Calculated properties

| formula | case | functional | remark | minimum He ion energy to give the threshold recoil [eV] | minimum Ne ion energy to give the threshold recoil [eV] | minimum Ar ion energy to give the threshold recoil [eV] | minimum Kr ion energy to give the threshold recoil [eV] | minimum Xe ion energy to give the threshold recoil [eV] | minimum electron energy to give the threshold recoil [keV] |
|---|---|---|---|---|---|---|---|---|---|
| initially adsorbate-free Mo(110) slab with Br added at an areal density of 1.2 nm⁻² | recoil ejection of Br from the surface, PKA: outermost Br with 3 Br–Mo bonds to the surface, direction: outward normal, cell: 0.84 nm², temperature: 0 K | r²SCAN molecular dynamics | this method missed its lab check on differences between elements' cohesive energies; from the kinematics of one elastic head-on hit from behind, so not a sputtering threshold | 23.3 | 6.57 | 4.76 | 4.23 | 4.50 | 136 |